According to r²SCAN, the zirconium titanium cobalt phosphide ZrTi2Co6P6 (space group Fmmm) has a mean Ti–neighbor distance (16 nearest neighbors) of 2.861 angstrom.